compound & functional & remark & log₁₀(k$_{1}$/s⁻¹), forward step, per site with θ = 1 for each adsorbed reactant, T = 200 °C & log₁₀(k$_{1}$/s⁻¹), forward step, per site with θ = 1 for each adsorbed reactant, T = 300 °C & log₁₀(k$_{1}$/s⁻¹), forward step, per site with θ = 1 for each adsorbed reactant, T = 400 °C \\
\hline
NH$_{3}$(a) + F(a) → NH$_{2}$(a) + HF(a) on Mo$_{5}$Si$_{3}$(110) (Si-terminated) & harmonic transition-state theory on optB88-vdW//rev-vdW-DF2 & the same calculation in rev-vdW-DF2 missed its lab check on barriers; a lower minimum lies just before the saddle & 0.6 & 2.5 & 3.9 \\